TaB2 [P6/mmm], Mo on Ta's site by r²SCAN (remark: not checked against measurements; the ideal crystal is unstable in this method) => Mo impurity formation energy, referenced to bulk Mo and bulk Ta 1.19 eV